Calculated properties

Mg₃O₂Se (Immm, #71) | r2SCAN (remark: doubtful) | direction-averaged hole mass m_h (harmonic mean) 0.459 m_0
sodium hexafluorotantalate (Fm-3m, #225) | TM (remark: doubtful) | direction-averaged hole mass m_h (harmonic mean) 5.126 m_0
Cs₂Cd₂SnTe₄ (C2/m, #12) | LDA | direction-averaged hole mass m_h (harmonic mean) 0.721 m_0
MgLu₂SiO₆ (I4/m, #87) | r2SCAN (remark: doubtful) | direction-averaged hole mass m_h (harmonic mean) 2.129 m_0
Si₂ClF₅ (I4mm, #107) | PBEsol | direction-averaged hole mass m_h (harmonic mean) 3.257 m_0
Cu₂GaBS₄ (I-42m, #121) | r2SCAN | direction-averaged hole mass m_h (harmonic mean) 0.461 m_0
AlIn₃Ge₂S₂ (C2, #5) | TASK | direction-averaged hole mass m_h (harmonic mean) 0.620 m_0
magnesium fluorotitanate (Fm-3m, #225) | SOGGA (remark: doubtful) | direction-averaged hole mass m_h (harmonic mean) 3.065 m_0
Pb₂MgSSe₂ (Imm2, #44) | r2SCAN | direction-averaged hole mass m_h (harmonic mean) 0.238 m_0
Ba₂ZnO₂BrCl (Cm, #8) | r2SCAN (remark: doubtful) | direction-averaged hole mass m_h (harmonic mean) 2.295 m_0
YGaO₂S (P4mm, #99) | PBEsol | direction-averaged hole mass m_h (harmonic mean) 0.693 m_0
SnGe₃Se₈ (C2, #5) | PBEsol+D3(BJ) | direction-averaged hole mass m_h (harmonic mean) 0.392 m_0
CsRbHOBr (Cm, #8) | r2SCAN (remark: doubtful) | direction-averaged hole mass m_h (harmonic mean) 2.757 m_0
Sr₄TeSe₃ (R-3m, #166) | TASK | direction-averaged hole mass m_h (harmonic mean) 0.675 m_0
Au₂ZnSiS₂Te₂ (C2, #5) | vdW-DF-C09 | direction-averaged hole mass m_h (harmonic mean) 0.579 m_0
MgZnCuInS4 (I-4) | r2SCAN-L (remark: doubtful) | direction-averaged hole mass m_h (harmonic mean) 0.644 m_0